First-principles data

pristine tungsten (110) substrate, surface W atom (bonded to H and 10 W, and to C and Mo of the adsorbate; 0.1 Å above the adsorbate-free surface's top heavy atom) beside intact adsorbed Mo(C6H6)2, coverage 0.88 × 10¹⁴ cm⁻² by r2SCAN on r2SCAN+rVV10 geometries (remark: partly dissociated, with a bond stretched by over 18%) => net Bader charge of the tungsten atom in the ground state 0.16 e, net Bader charge of the core-ionized tungsten atom, core-hole charge included -0.43 e